Ga3NO3 [R-3m]
functional: r²SCANh
magnetization M: 0.00 μB/atom

FGaO4S [Cm]
functional: r²SCAN+rVV10
magnetization M: 0.00 μB/atom

GdRhIn [P-62m]
functional: DFT (PBE)
magnetization M: 0.00 μB/atom

Br6MgPd [R3]
functional: r²SCAN+rVV10
magnetization M: 0.00 μB/atom